Calculations on HfAgSiAs (space group P4/nmm) with SOGGA yield an enthalpy of formation of -0.5 eV atom⁻¹.